DFT results

When Np<sub>2</sub>AuSb<sub>4</sub> (P-4m2, #115) is calculated with r2SCAN+rVV10, the mean atomic volume is 27 Å3/atom.
We ran r2SCAN + SOC on C<sub>13</sub>H<sub>8</sub>CuN<sub>7</sub>S (P2<sub>1</sub>/m, #11) and found that its valence-band spin-splitting energy is 0.00 meV, its valence-band spin-splitting coefficient α is 0.00 eV Å, its spin splitting of the conduction band is 0.00 meV and its conduction-band spin-splitting coefficient α is 0.00 eV Å.
We ran r2SCAN+rVV10 on NaSrIrCl<sub>6</sub> (P-31c, #163) and found that its nearest-neighbour Ir–Cl distance is 2.37 Å, its nearest-neighbour Na–Cl distance is 2.82 Å and its nearest-neighbour Sr–Cl distance is 2.87 Å.
We ran r2SCAN on Fe<sub>2</sub>NiAl (P4/mmm, #123) and found that its absorption cross section per particle volume (C<sub>abs</sub>/V) for a small sphere immersed in water, 400 to 700 nm is 17 μm²/μm³ and its absorption cross section per particle volume (C<sub>abs</sub>/V) for a small sphere immersed in water, 700 to 1350 nm is 4.4 μm²/μm³.
When K<sub>2</sub>CaVCl<sub>6</sub> (Fm-3m, #225) is calculated with r2SCAN+U+rVV10, the theoretical energy gap is 3.2 eV.
When Y<sub>2</sub>ZnIn<sub>3</sub> (P6<sub>3</sub>/mmc, #194) is calculated with r2SCAN, the 5p-projected electron count per In site in the occupied bands is 2.4 and the DOS-weighted average of E − E<sub>F</sub> over occupied In 5p states is -2.64 eV.
We ran r2SCAN+rVV10 on CsBaVS<sub>4</sub> (P2<sub>1</sub>/m, #11) and found that its heat of formation is -1.7 eV/atom.
When Th3P4-type Nd<sub>3</sub>S<sub>4</sub> is calculated with r2SCAN, the density ρ is 5.88 g cm⁻³. In the lab, it shows a density of 6.02 g/cm³ (x-ray).
We ran r2SCAN on Sr4AgIn12 (Im-3m) and found that its absorptive part of the interband relative permittivity at 3 eV is 7.0 and its absorptive part of the interband relative permittivity at 5 eV is 5.2.
When Sr<sub>2</sub>UNpN<sub>6</sub> (C2/m, #12) is calculated with r2SCAN, the absorption cross section per particle volume (C<sub>abs</sub>/V) for a small sphere immersed in water, 400 to 700 nm is 13 μm²/μm³ and the absorption cross section per particle volume (C<sub>abs</sub>/V) for a small sphere immersed in water, 700 to 1350 nm is 5.6 μm²/μm³.
When SeS (Fddd, #70) is calculated with r2SCAN+rVV10, the density ρ is 2.60 g cm⁻³. When SeS (phase not stated) is measured, the density is 3.056 g/cm³ (273 K).
When Nb<sub>2</sub>W<sub>3</sub> (I4/mmm, #139) is calculated with r2SCAN, the unscreened Drude plasma energy is 7.14 eV, the smallest principal Drude plasma energy ħω_p is 6.40 eV, the lowest plasmon energy is 14.87 eV, the plasmonic FOM (−Re ε/Im ε) at 633 nm is 0.12, the solar absorptance of an opaque sample is 35 % and the visible light transmittance of a 10 nm film is 19 %.
We ran r2SCAN on the 119Sn Mössbauer spectrum of Ca7Pt4Sn13 (P4/m) and found that its average isomer shift relative to CaSnO<sub>3</sub> or SnO<sub>2</sub> is 2.00 mm/s.
We ran r2SCAN on EuAuSn (Imm2, #44) and found that its electronic density of states at the Fermi level N(E<sub>F</sub>) is 0.50 per eV per atom.
When La9Ni5O19 (Fmm2) is calculated with r2SCAN+U, the bulk/shear modulus ratio is 2.19, the longitudinal speed of sound is 5.71 km s⁻¹, the transverse wave speed c<sub>T</sub> is 3.04 km s⁻¹, the Debye-averaged speed of sound is 3.40 km s⁻¹, the θ<sub>D</sub> is 417 K and the amorphous limit of the lattice thermal conductivity is 1.1 W m-1 K-1.
When Zr<sub>2</sub>NiIr (Pmn2<sub>1</sub>, #31) is calculated with r2SCAN, the average interband contribution to Im(ε) in the 800–2500 nm range is 40.
When K<sub>5</sub>AsS<sub>4</sub>F<sub>2</sub> (Amm2, #38) is calculated with HSE06, the theoretical energy gap is 3.2 eV.
When Sr2Pt4AgSi3 (P-4m2) is calculated with r2SCAN, the absorptive part of the interband relative permittivity at 3 eV is 8.5 and the absorptive part of the interband relative permittivity at 5 eV is 5.1.
When MgRh<sub>2</sub>Sn (Fm-3m, #225) is calculated with r2SCAN, the average QTAIM charge of Mg is 1.62 e, the average QTAIM charge of Rh is -1.07 e and the average QTAIM charge of Sn is 0.52 e.
When double perovskite Cs<sub>2</sub>LiLuCl<sub>6</sub> is calculated with r2SCAN+rVV10, the 5p-projected electron count per Cs site in the occupied bands is 6.0, the normalized first moment of the occupied Cs 5p projected density of states about the VBM is -5.68 eV, the 5d-projected electron count per Lu site in the occupied bands is 1.8, the 4f-projected electron count per Lu site in the occupied bands is 14, the normalized first moment of the occupied Lu 4f projected density of states about the VBM is -2.54 eV and the 3p-projected electron count per Cl site in the occupied bands is 5.6.
When Ti<sub>3</sub>PN<sub>2</sub> (P6<sub>3</sub>/mmc, #194) is calculated with r2SCAN, the 3d-projected electron count per Ti site in the occupied bands is 2.7, the DOS-weighted average of E − E<sub>F</sub> over occupied Ti 3d states is -3.42 eV, the 3p-projected electron count per P site in the occupied bands is 3.7, the DOS-weighted average of E − E<sub>F</sub> over occupied P 3p states is -4.00 eV, the 2p-projected electron count per N site in the occupied bands is 4.2 and the DOS-weighted average of E − E<sub>F</sub> over occupied N 2p states is -5.52 eV.
We ran r2SCAN on Ho<sub>5</sub>Au<sub>2</sub>Sb (I4/mcm, #140) and found that its Ho 5d partial density of states at the Fermi level per eV per Ho atom is 0.87, its Au 5d partial density of states at the Fermi level per eV per Au atom is 0.073, its Sb 5s partial density of states at the Fermi level per eV per Sb atom is 0.016 and its Sb 5p partial density of states at the Fermi level per eV per Sb atom is 0.16.
When Ra<sub>2</sub>EuNbO<sub>6</sub> (Fm-3m, #225) is calculated with r2SCAN, the magnetic moment per atom is 0.0 μB per atom.
When Rb<sub>3</sub>NaAu<sub>2</sub>Sb<sub>2</sub> (Pm, #6) is calculated with HSE06, the theoretical direct gap E<sub>g</sub>^dir is 1.35 eV, the theoretical band gap with SOC is 1.22 eV and the theoretical minimum direct band gap with spin-orbit coupling is 1.30 eV.
We ran r2SCAN on Mg<sub>8</sub>In<sub>2</sub>Ga (Immm, #71) and found that its absorption cross section per particle volume (C<sub>abs</sub>/V) for a small sphere immersed in water, 400 to 700 nm is 6.1 μm²/μm³ and its absorption cross section per particle volume (C<sub>abs</sub>/V) for a small sphere immersed in water, 700 to 1350 nm is 2.5 μm²/μm³.
We ran r2SCAN on CaZr<sub>2</sub>Pd<sub>3</sub> (P4/mmm, #123) and found that its absorption cross section per particle volume (C<sub>abs</sub>/V) for a small sphere immersed in water, 400 to 700 nm is 24 μm²/μm³ and its absorption cross section per particle volume (C<sub>abs</sub>/V) for a small sphere immersed in water, 700 to 1350 nm is 7.3 μm²/μm³.
When CsBi(SO<sub>4</sub>)<sub>2</sub> (R-3, #148) is calculated with r2SCAN, the mean Cs Bader volume is 36.3 Å3, the mean Bi Bader volume is 17.8 Å3, the mean S Bader volume is 3.6 Å3 and the mean O Bader volume is 17.0 Å3.
We ran r2SCAN+U on Cs<sub>2</sub>KNiF<sub>6</sub> (I4/mmm, #139) and found that its nickel site moment is 0.90 Bohr magnetons.
When Y<sub>11</sub>Ir<sub>4</sub>Zn<sub>9</sub> (Cmmm, #65) is calculated with r2SCAN, the mean Y Bader volume is 16.5 Å3, the mean Ir Bader volume is 27.8 Å3 and the mean Zn Bader volume is 25.1 Å3.
We ran r2SCAN on CrCuGa<sub>2</sub> (P4/mmm, #123) and found that its 4p-projected electron count per Ga site in the occupied bands is 2.4 and its DOS-weighted average of E − E<sub>F</sub> over occupied Ga 4p states is -4.15 eV.
When LaNiAl<sub>5</sub> (P4/mmm, #123) is calculated with r2SCAN, the mean La Bader volume is 21.5 Å3, the mean Ni Bader volume is 27.6 Å3 and the mean Al Bader volume is 16.1 Å3.
When La<sub>5</sub>Ir<sub>2</sub>Ge<sub>5</sub> (C2/m, #12) is calculated with r2SCAN, the unscreened Drude plasma energy is 2.37 eV, the smallest principal Drude plasma energy ħω_p is 1.81 eV, the lowest plasmon energy is 13.72 eV, the solar absorptance of an opaque sample is 47 %, the visible light transmittance of a 10 nm film is 32 % and the spectral width of the indefinite-permittivity range is 0.00 eV.